DFT results

[PET-MAD-S 1.6 (machine-learned potential)] rhombohedral ordered Cd₀.₂Zn₀.₈Se in R3m, ε_biax = -2.25% in the (0001) plane, all other strains zero: strain energy = 10.44 meV/atom, mean biaxial stress (tension positive) = -3.292 GPa